Task: estimate the DFT-r2SCAN result for 4H-SiC (space group P6₃mc) in which Sb replaces 6.25% of the C atoms (3.0×10²¹ cm⁻³) (ordered array of neutral impurities on hexagonal (h) sites, 4 nearest-neighbor Si, pure host's r2SCAN lattice, local symmetry 3m, spin-orbit coupling neglected) (remark: not checked against measurements; another form is close in energy, and other methods may prefer it; the valence band edge is ill-defined).
Answer: calculated mean energy of the lowest minority-spin Sb p level in the gap (above the valence band edge) 0.040 eV, calculated bottom of the lowest minority-spin Sb p level in the gap (above the valence band edge) -0.22 eV, calculated top of the lowest minority-spin Sb p level in the gap (above the valence band edge) 0.33 eV, filling of the lowest minority-spin Sb p level in the gap 100 % and share on Sb of the lowest minority-spin Sb p level in the gap 37 %